Simulation summary

Within HSE06 ΔSCF on r2SCAN+rVV10 geometries, an N atom (bonded to C and N, and to Hf of the surface) of intact adsorbed 1,2,4-triazole on am-HfO2 with a surface OH concentration of 6.7 per nm² (θ = 0.84 nm⁻²) (remark: not checked against measurements; one small patch, and a learned potential made the glass) is found to have a core-level N 1s binding-energy shift (relative to N bonded to C and N in gaseous triazole) of -0.65 eV.
the gas-phase dissociative ionization e⁻ + PCl2(NHtBu) → PCl(NHtBu) + Cl⁺ + 2 e⁻ was studied in PBE0-D3(BJ)//ωB97X-D3(BJ) (remark: not checked against measurements), where its reaction threshold energy from thermochemistry at 0 K equals 16.42 eV.
Within LAK on r2SCAN geometries, a Ga atom (neighbours O at 1.83, 1.84 and 1.87 Å; H at 1.57 Å; nearest metal Ga at 2.87 Å; 1.57 Å from the defect) at interstitial H (charge -1; as H on metal; nearest metals Ga at 1.6 Å, Ga at 1.9 Å, Ga at 2.8 Å, Ga at 2.9 Å and Ga at 2.9 Å) in amorphous-phase Ga2O3 (remark: such values missed their lab check; a learned potential made the glass; usually not the lowest form at this charge) is found to have a ⁷¹Ga quadrupole coupling constant (C_Q) of 14.7 MHz and an electric-field-gradient (EFG) asymmetry η of 0.27.
An H atom (of a hydroxyl; nearest O at 0.993 and 1.77 Å; its O has Ga at 1.87 Å (which has 4 O), In at 2.27 Å (5 O)) at an O vacancy holding two H (charge +2; as one H on metal and a hydroxyl; the missing O was bonded to 3 In and 1 Ga; nearest metals In at 2.1 Å, In at 2.2 Å, Ga at 2.3 Å, In at 2.4 Å and Ga at 3.4 Å) in amorphous-phase InGaZnO4 was studied in HSE06 on r2SCAN geometries (remark: such values missed their lab check, which had only other elements; a learned potential made the glass), where its quadrupolar coupling C_Q(²H) equals 0.216 MHz and its electric-field-gradient (EFG) asymmetry η equals 0.01.
Al(Me-amd)(CH3)2 on IrAl(110) terminated by both Al and Ir (Me-amd: N,N'-dimethylacetamidinate) was studied in r2SCAN+rVV10//rev-vdW-DF2 (remark: the same calculation in rev-vdW-DF2 missed its lab check on binding energies), where its free energy of adsorption with harmonic vibrational contributions at 200 °C and 10 Pa equals -0.50 eV, its free energy of adsorption with harmonic vibrational contributions at 300 °C and 10 Pa equals -0.15 eV and its free energy of adsorption with harmonic vibrational contributions at 400 °C and 10 Pa equals 0.19 eV.
Within HSE06 ΔSCF on r2SCAN geometries, an O atom (of a hydroxyl; neighbours Ga at 1.89 Å (which has 5 O), Zn at 1.93 Å (4 O); H at 0.995 Å; 0.99 Å from the defect) at interstitial H (charge +1; as a hydroxyl; nearest metals Ga at 2.3 Å, Zn at 2.4 Å, Ga at 2.8 Å, In at 3.1 Å and Zn at 3.2 Å) in a-InGaZnO (In:Ga:Zn = 4:2:3) (remark: a learned potential made the glass; without the cell's charged background, about 0.2 eV higher per unit of positive charge) is found to have a ΔBE(O 1s) relative to the O mean in the defect-free film of 1.50 eV.
The (B_C–O_C) defect complex in 4H-SiC (polytype: 4H, defect charge: 0, total spin: 1/2, sites: hexagonal C and quasi-cubic C, approx. defect point group: Cs) was studied in DFT-HSE06, where its total spin population on the B atoms equals 0.01 electrons, its total spin population on the C atoms equals 0.19 electrons, its total spin population on the O atoms equals 0.11 electrons and its total spin population on the Si atoms equals 0.69 electrons.
Within r2SCAN+rVV10, polar orthorhombic (Pca21) ZrO2 with Ga on 3.12% of the cation sites and Ta on 3.12% of the cation sites (stress-free, one quasi-random Zr30GaTaO64 cell) is found to have a volume per cation of 33.74 Å^3 and an average anion off-centering along the polar direction, relative to the fluorite sites of 0.274 angstrom.